crystal & symmetry & case & method & remark & isotropic hyperfine constant a(²⁵Mg) [MHz] & anisotropic ²⁵Mg hyperfine coupling constant b (A∥ = a + 2b) [MHz] \\
\hline
hexagonal BN & - & defect pair of boron-site carbon and boron-site magnesium (CB–MgB), at the measured lattice, charge -1, spin 1/2, about C1 symmetry, nucleus: Mg with 4 N at 1.88 to 2.23 Å, part of the defect, 2.75 Å from the atom with the most spin & r2SCAN on HSE06 geometries & this charge is never the stable one; the isotropic part lacks core polarization & -5.89 & -0.62 \\
MgO & Fm-3m & Li on Mg's site next to Sc on Mg's site, charge +1, spin 1/2, about Cs symmetry, nucleus: Mg with 6 O at 2.01 to 2.21 Å, 2.21 Å from the atom with the most spin & r2SCAN on HSE06 geometries & HSE06, which gave the structure, may spread the hole too far; the isotropic part lacks core polarization & 3.65 & -0.41 \\